{"compound": "Ir(acac)(CO)₂ on the B-precovered Ir(211) slab, 2.2 B nm⁻²", "system": "1.82 nm² cell, acac: acetylacetonate", "method": "rev-vdW-DF2", "longest Ir-C bond length in the adsorbate [angstrom]": 2.12}
{"compound": "pristine α-Al₂O₃(0001)", "system": "Ga atom (bonded to 3 Cl, and to 3 O of the surface) of intact adsorbed GaCl3, at a coverage of 0.73/nm²", "method": "PBEsol ΔSCF on r²SCAN+rVV10 geometries", "remark": "its lab check passed, but had no case like this; its calibration, in a metal, may not carry over", "Ga 2p3/2 core-level binding energy (CLBE, from the surface's pre-adsorption vacuum level, aligned to one measured peak) [eV]": 1123.75}
{"compound": "AlSb", "space_group": "F4̄3m", "system": "under uniaxial tension along [100], all other stress components relaxed", "method": "r2SCAN", "relative change in volume ΔV/V0 under 1% tensile strain [%]": 0.4, "relative change in volume ΔV/V0 under 2.5% tensile strain [%]": 0.9, "relative change in volume ΔV/V0 under 5% tensile strain [%]": 2.0, "relative change in volume ΔV/V0 under 7.5% tensile strain [%]": 3.0, "relative change in volume ΔV/V0 under 10% tensile strain [%]": 4.2, "relative change in volume ΔV/V0 under 12.5% tensile strain [%]": 5.5}
{"compound": "amorphous oxide of Ga and Zn in the atomic ratio 1:2", "system": "O atom (neighbours Ga at 1.86 Å (which has 4 O), Zn at 2.02 Å (3 O), Zn at 2.03 Å (5 O), Zn at 2.15 Å (4 O); 2.67 Å from the defect) at an O vacancy (charge 0; the missing O was bonded to 1 Ga and 3 Zn; nearest metals Zn at 1.5 Å, Ga at 1.7 Å, Zn at 2.2 Å, Zn at 2.2 Å and Zn at 3.3 Å), smeared by 1 eV, energy axis anchored to the peak position measured for ZnO", "method": "LAK with a full core hole on r²SCAN geometries", "remark": "such values missed their lab check; a learned potential made the glass", "O K-edge XANES onset energy at σ = 0.25 Mb [eV]": 531.70, "O K-edge XAS centroid (528–548 eV) [eV]": 538.59, "oxygen K-edge absorption peak energy (1st of 2 peaks) [eV]": 535.5, "E_peak (O K-edge XAS, 2nd of 2 peaks) [eV]": 537.8}
{"compound": "the reactant complex of the gas-phase protolysis Ta(CH3O)2(NH2)3 + NH3 → Ta(CH3O)(NH2)4 + CH3OH", "system": "singlet", "method": "PBE0-D3(BJ)//ωB97X-D3(BJ)", "remark": "not checked against measurements", "H − H(separated reactants) at 298 K [kJ/mol]": -22.1}
{"compound": "ordered Hf₀.₅Zr₀.₅O₂", "space_group": "Pc", "system": "complex of substitutional Ti on the Hf site and interstitial H (Ti_Hf–Hᵢ), polar orthorhombic phase, Hf and Zr in alternate (001) planes, charge -3, spin 1, about C1 symmetry, nucleus: Hf with 7 O at 2.04 to 2.28 Å, 3.53 Å from the atom with the most spin", "method": "HSE06", "remark": "hardly checked against measurements for such a metal; the isotropic part lacks core polarization", "isotropic component of the ¹⁷⁷Hf hyperfine tensor [MHz]": 2.37, "dipolar ¹⁷⁷Hf hyperfine coupling constant T (A∥ = a_iso + 2T) [MHz]": 0.13}
{"compound": "amorphous Ga-Zn oxide (Ga:Zn = 5:1)", "system": "O atom (bonded to 2 Ga and 1 Zn; 3.55 Å from the defect) at an O vacancy holding two H (charge +2; as one H on metal and a hydroxyl; the missing O was bonded to 3 Ga; nearest metals Ga at 1.9 Å, Ga at 2.0 Å, Ga at 2.1 Å, Zn at 3.0 Å and Ga at 3.1 Å)", "method": "r2SCAN", "remark": "such values missed their lab check; a learned potential made the glass; the sign means little, as η is near 1", "¹⁷O quadrupolar coupling constant C_Q [MHz]": 4.55, "EFG tensor asymmetry": 0.96}
{"compound": "Al₇BN₈", "space_group": "Cm", "system": "interstitial Pt (Ptᵢ), alloy with an ordered atomic arrangement", "method": "DD-RSH-CAM", "remark": "a lower state may be missing; spin-orbit coupling matters here, and is left out; less sure for a partly filled d or f shell; this method missed its lab check", "(0/-2) defect level above the top of the valence band [eV]": 5.26, "(0/-2) defect level below the bottom of the conduction band [eV]": 0.63}
{"compound": "bare W(110)", "system": "reaction Me* + H* → CH4 (ligand's removal by adsorbed hydrogen; following CH4 → Me* + H*), 1.13 nm² cell", "method": "RPBE//r²SCAN+rVV10", "remark": "not checked against measurements", "ΔE to the non-interacting products (reaction energy) [eV]": 0.30, "ΔE_rxn (adsorbed products, before desorption) [eV]": 0.41, "energy needed to release the adsorbed product into the gas phase [eV]": -0.11}
{"compound": "diamond cubic Si", "space_group": "Fd-3m", "system": "Sn on Si's site next to Zn on Si's site, net spin 0 μB at charge 0 and 1 μB at charge -1", "method": "r2SCAN", "remark": "such energies were too low in their lab check", "Eem for electron capture at q = 0 (vertical, if radiative) [eV]": 0.43, "vertical defect-to-conduction-band transition energy, initial charge -1 [eV]": 0.56, "vertical photoluminescence energy for hole capture at charge -1 [eV]": 0.21, "vertical optical ionization energy, hole to the valence band, initial charge state 0 [eV]": 0.35}
{"compound": "wurtzite AlN", "space_group": "P6₃mc", "system": "substitutional Tc on the Al site (Tc_Al), total magnetization (μB): 5 for q = -1, 4 for q = -2", "method": "DD-r²SCAN", "remark": "such values missed their lab check", "Franck–Condon shift dFC in charge state -1, from the geometry of charge state -2 [eV]": 0.92, "mean number of phonons emitted (Huang–Rhys factor) on relaxing in charge state -1 from the charge -2 geometry": 30, "energy of the effective phonon mode at charge -1, 1D configuration coordinate for the -1/-2 transition [meV]": 25, "Franck–Condon shift dFC in charge state -2, from the geometry of charge state -1 [eV]": 0.71, "mean number of phonons emitted (Huang–Rhys factor) on relaxing in charge state -2 from the charge -1 geometry": 22, "energy of the effective phonon mode at charge -2, 1D configuration coordinate for the -1/-2 transition [meV]": 25}
{"compound": "reaction SiH3N(CH3)2* → SiH2N(CH3)2* + H* on Si-terminated MnP-type RhSi(011) (axes b < a < c) precovered with 3.8 CH2CHCH2 per nm²", "system": "slab cell with a surface area of 1.58 nm²", "method": "rev-vdW-DF2", "remark": "this method missed its lab check on clean surfaces' barriers; the layer has a lower arrangement that the search missed; the layer rearranges into a higher form than its reference, and a lower one may exist", "ETS(covered) − ETS(clean), both relative to the gas phase [eV]": 1.06}
{"compound": "6-atom zinc cluster on the (110) surface of tantalum", "system": "minimum-energy surface-parallel geometry", "method": "r²SCAN+rVV10", "shortest Zn-Zn distance in the cluster [angstrom]": 2.60, "closest contact with a surface Ta atom [angstrom]": 2.59, "net Bader charge of the cluster [e]": -1.56, "net spin magnetisation of the cluster by Hirshfeld partitioning [μ_B]": 0.0, "binding energy of the cluster to the surface, relative to the free cluster in the same frozen geometry (positive if bound) [eV]": 11.19}
{"compound": "monoclinic ZrO₂", "space_group": "P2₁/c", "system": "complex of substitutional N on the O site and substitutional Y on the Zr site (N_O–Y_Zr), charge +3, at a 3-fold site of O, C1 symmetry, local vibrational mode: the highest of 2", "method": "r2SCAN", "remark": "its lab check passed, but had no case like this", "vibrational frequency in the harmonic approximation [1/cm]": 1122, "harmonic wavenumber after ¹⁴N → ¹⁵N isotopic substitution at the defect N atom [1/cm]": 1099}
{"compound": "gaseous LaCl3(thf)", "system": "name: trichloro(tetrahydrofuran)lanthanum", "method": "G0W0@ωB97X-D3(BJ)//ωB97X-D3(BJ)", "remark": "not checked against measurements", "negative of the energy of occupied level 1 relative to vacuum, counted from the highest, degenerate levels grouped [eV]": 10.8, "negative of the energy of occupied level 2 relative to vacuum, counted from the highest, degenerate levels grouped [eV]": 11.1, "negative of the energy of occupied level 3 relative to vacuum, counted from the highest, degenerate levels grouped [eV]": 11.5, "negative of the energy of occupied level 4 relative to vacuum, counted from the highest, degenerate levels grouped [eV]": 11.7, "negative of the energy of occupied level 5 relative to vacuum, counted from the highest, degenerate levels grouped [eV]": 12.1, "negative of the energy of occupied level 6 relative to vacuum, counted from the highest, degenerate levels grouped [eV]": 13.4}
{"compound": "non-crystalline In–Ga–Zn oxide with [In]:[Ga]:[Zn] = 1:4:1", "system": "O atom (bonded to 3 Ga; 2.79 Å from the defect) at an O vacancy (charge +2; the missing O was bonded to 2 Ga and 1 Zn; nearest metals Ga at 2.1 Å, Ga at 2.4 Å, Ga at 2.8 Å, Ga at 3.0 Å and Zn at 3.2 Å)", "method": "r2SCAN", "remark": "not checked against measurements; a learned potential made the glass; without the cell's charged background, about 0.2 eV higher per unit of positive charge; with the core hole its sign may differ", "initial-state O 1s core-level binding energy shift relative to the O average in the defect-free film [eV]": 0.80, "initial-state chemical shift of the O 1s XPS binding energy from the same atom's defect-free value [eV]": 0.50}